## hexagonal Sn2Rh3Y (space group No. 183)
r2SCAN results
n(Sn 5p) per atom summed over filled states: 2.6
Sn 5p-band center vs. EF (occupied states): -3.65 eV

## triclinic AlYBa2Se5 (space group No. 2)
HSE06 results
calculated energy band gap: 2.53 eV

## C12H16N2O5S (space group P-1)
r²SCAN+rVV10 results
E_above_hull: 167 meV per atom
energy of cohesion: 4.73 eV atom⁻¹
ρ: 1.51 g/cc

## ZrNbAlC (space group P63mc)
r2SCAN results
modulus of rigidity: 111 GPa
Young's modulus: 270 GPa
Poisson ratio (ν): 0.22
ρ: 5.86 g/cc
bulk modulus (K): 158 GPa
universal anisotropy index A^U: 0.08

## tetragonal Ni4Co3 (space group No. 139)
r2SCAN results
magnetization: 1.30 T
spin polarisation at the Fermi level: -68 %

## rhombohedral NpBaCl6 (space group No. 148)
r²SCAN+U results
calculated energy band gap: 2.38 eV

## monoclinic UCuTlS4 (space group No. 11)
r2SCAN results
electronic density of states N(EF) with SO coupling: 0.22 per eV per atom

## triclinic Tm4Te4O26S4 (space group No. 2)
r2SCAN results
modulus of rigidity: 26.3 GPa
Young's modulus: 60.4 GPa
Poisson ratio (ν): 0.15
ρ: 5.16 g/cc
bulk modulus (K): 25.1 GPa
universal anisotropy index A^U: 1.7

## monoclinic Sn6Pd3Ni (space group No. 14)
r2SCAN results
average Bader volume per Ni atom: 14.9 Å3
average Bader volume per Pd atom: 20.1 Å3
average Bader volume per Sn atom: 21.9 Å3

## MnCoB3 (space group Cmcm)
r2SCAN results
mean Bader charge on manganese atoms: 1.00 e
mean Bader charge on cobalt atoms: 0.27 e
mean Bader charge on boron atoms: -0.42 e

## orthorhombic Cu2Cs3I5 (space group No. 62)
r²SCAN+rVV10 results
E_above_hull: 0.0 meV per atom
energy of cohesion: 2.95 eV atom⁻¹
ρ: 4.67 g/cc
spin-orbit-corrected formation energy per atom: -1.150 eV atom⁻¹

## monoclinic Al2Cu2Te3S (space group No. 5)
r²SCAN+rVV10 results
elastic modulus c46: 0.1 GPa

## monoclinic Al2Ag4Ca3 (space group No. 12)
r2SCAN results
CIELAB lightness: 87
CIELAB a* (+ red, − green): -3
color parameter b*: 0.00
C*ab: 3

## orthorhombic Al3CoZr (space group No. 62)
r2SCAN results
position of the reflectivity dip: 570 nm
reflectance at the dip: 44 %

## Ca4Co3In16 (space group P4/mmm)
r2SCAN results
Co–In nearest-neighbor distance: 2.52 Å
nearest-neighbour spacing d(In–In): 2.88 Å
Ca–In nearest-neighbor distance: 3.28 Å

## tetragonal AlGaAg2S4 (space group No. 82)
r2SCAN results
m*_DOS (electrons): 0.22 m0
conduction-band effective DOS at 300 K: 2.6e+18 cm^-3
ΔE to next CB: 1.09 eV
effective mass of a hole (m*h): 1.7 m0
hole density-of-states effective mass: 2.6 m0
effective density of states at the valence band edge at 300 K: 1.1e+20 cm^-3